Calculated properties

Q: What does r2SCAN give for TiHf4Sc [C2, monoclinic]?
A: The states at the Fermi level is 0.64 per eV per atom.